First-principles data

With PBEsol on HSE06 geometries, we obtain for silver at the hafnium position in HfZrO4 (HZO) (space group #7) (polar orthorhombic phase, Hf and Zr in alternate (001) planes, charge 0, spin 1/2, about C1 symmetry, nucleus: Zr with 7 O at 2.09 to 2.26 Å, 2.09 Å from the atom with the most spin) (remark: hardly checked against measurements for such a metal; the isotropic part is numerically unsure by about 3 MHz; the isotropic part lacks core polarization) a ⁹¹Zr isotropic hyperfine coupling constant of 7.29 MHz.